First-principles data

CdScTa in No. 42 by GGA-PBEsol → volume 19.5 Å³/atom
NbS (niobium monosulfide) in No. 164, S-site F (F_S), 1 in every 18 substituted by TM (remark: doubtful: it includes the strain energy of another functional's geometry) → substitution energy -0.36 eV